Compound  Case  Theory  Remark  Quadrupole coupling C_Q of ⁶⁷Zn [MHz]
reduced-density amorphous InGaZnO4 (ρ = 5.24 g cm⁻³)  Zn atom (bonded to 4 O at 1.93 to 2.04 Å), defect-free, melt-quenched sample 4  LAK on r2SCAN geometries  such values missed their lab check; a learned potential made the glass  17.6